DFT results

At the SOGGA level, a neutral yttrium antisite on the zinc site in Y4AgZn intermetallic (space group P4/mmm, tetragonal) (24-atom cell) shows a N(E) within ~0.4 eV of E_F of 1.263 states/eV per atom.